First-principles data

formula; symmetry; case; functional; remark; result
LiSr₃CaGaAs₄; No. 8; -; GGA-PBE; -; alloy formation enthalpy from the Cm parent compounds LiCa₄GaAs₄ and LiSr₄GaAs₄ -12.67 meV per atom
HfSiTe; -; sheet, under +0.5% of biaxial strain in its plane; r²SCAN+rVV10; doubtful; DOS within ~0.4 eV of EF 0.243 states/eV per atom
LiSi₂N₃; -; (110) surface slab, around 9 Å in thickness, indices relative to the ordered structure's axes, outermost Li exchanged for Ag; r²SCAN; -; calculated energy gap 2.27 eV
MoSTe; No. 164; As_S, -0.8% biaxial strain in the (0001) plane (indexed on the ordered cell), 1 in 8; r²SCAN; doubtful: it includes the strain energy of another functional's geometry; ΔE_sub 1.66 eV
Zr₂GeSiO₈; No. 6; -; SevenNet-l3i5+D3(BJ) (machine-learned potential); -; cell volume per atom 10.9 A^3/atom
alpha-quartz germanium dioxide; No. 152; (0001) facet, 7.7 Å thick film; PBE+D3(BJ); -; ionization energy 8.22 eV
Hf₈Al₃Ge; No. 89; -; PET-OMat-S (machine-learned potential); -; "arithmetic mean of the Voigt and Reuss shear moduli 60.81 GPa; Young's modulus E in the Hill approximation 154.9 GPa; max. Γ phonon freq. (computed cell) 392.5 cm⁻¹; alloy formation enthalpy from the I4/mcm parent compounds Hf₂Ge and Hf₂Al -16.42 meV per atom; Poisson's ratio (Voigt–Reuss–Hill average) 0.274; aggregate compressional wave velocity VP 4.234 km s⁻¹"
Si₅C₄Ge; No. 8; -; GGA-PBE; -; "unit-cell parameter a 5.582 Å; cell length b 16.66 Å; cell length c 3.133 Å"
vacancy-ordered double perovskite Cs2TeCl6; Fm-3m; (111) surface, 18.1 Å film; optB88-vdW; doubtful: it includes the strain energy of another functional's geometry; surface energy 0.18 J/m^2
Zn₂Cd₃S₃Se₂; No. 8; -; PET-OMat-S (machine-learned potential); -; formation energy -0.68 eV atom⁻¹
SnPbS₂; No. 123; (110) facet, 11.8 Å thick film; GGA-PBEsol; -; "mean nearest-neighbor separation 2.628 Å; distance between the top and bottom atomic planes of the slab 8.929 Å; min. internuclear distance 2.560 Å"
ruthenium(III) bromide; No. 193; Vac_Ru⁰, supercell size: 24 atoms; GGA-PBE; doubtful; DOS within ~0.4 eV of EF 0.845 states/eV per atom
TaNbWSe₅S; No. 8; -; SevenNet-l3i5 (machine-learned potential); doubtful: it includes the strain energy of another functional's geometry; alloy formation enthalpy from the Cm parent compounds TaNbWS₆ and TaNbWSe₆ -1.483 meV per atom
HfS2; -; sheet; HSE; -; ionization energy 6.99 eV
Ni₂GeSi; No. 11; (010) facet, 6.8 Å thick film; GGA-PBE; -; work function φ 4.60 eV
Mn₂CoO₃; No. 71; (001) facet, 8.9 Å thick film; GGA-PBE; -; magnetization M 1.97 Bohr magnetons per atom